DFT results

Si(100)-(2×1), with one Cl on each dimer atom, recoil ejection of SiCl from the surface, kick 50° from the outward normal at a random open azimuth to the group SiCl as a whole, which has 3 Si-Si bonds to the surface and whose Si lies 1.94 Å below the highest atom, 1.18 nm² cell at 0 K, one trajectory after a recoil of 8.587 eV, the departing fragment being the kicked atoms with any ligands that hung on them, less any that have broken away / r2SCAN molecular dynamics (remark: may be off, as the trajectory didn't conserve energy well) / decelerating force on the departing fragment at 589.18 fs: 0.75 eV/Å
reconstructed, initially unterminated m-HfO2(001) with 2 F substituting for each O (11.4 per nm²), recoil ejection of HfF from the surface, outward-normal kick to the whole HfF group incl. shared ligands, 2 Hf-O, 4 Hf-F and 1 F-Hf bonds to the surface, Hf 1.22 Å below the highest atom, 1.06 nm² cell, 0 K, one trajectory, 20.23 eV recoil, departing fragment = kicked atoms plus ligands that stayed on them, minus any that broke away / r2SCAN molecular dynamics (remark: may be off, as the trajectory didn't conserve energy well) / decelerating force on the departing fragment at 13.36 fs: 7.45 eV/Å / decelerating force on the departing fragment at 24.59 fs: 6.71 eV/Å / decelerating force on the departing fragment at 39.11 fs: 6.76 eV/Å / decelerating force on the departing fragment at 55.69 fs: 6.60 eV/Å / decelerating force on the departing fragment at 76.81 fs: 4.29 eV/Å / decelerating force on the departing fragment at 101.27 fs: 1.32 eV/Å
β-Si3N4(0001) with 6.0 Si-H and 6.0 NH per nm², recoil ejection of SiH from the surface, kick along the outward normal to the group SiH as a whole, which has 3 Si-N bonds to the surface and whose Si lies 1.16 Å below the highest atom, 1.50 nm² cell at 0 K, one trajectory after a recoil of 19.9 eV, the departing fragment being the kicked atoms with any ligands that hung on them, less any that have broken away / r2SCAN molecular dynamics (remark: may be off, as the trajectory didn't conserve energy well) / decelerating force on the departing fragment at 225.44 fs: 2.19 eV/Å / decelerating force on the departing fragment at 270.78 fs: -2.31 eV/Å / decelerating force on the departing fragment at 409.26 fs: -3.61 eV/Å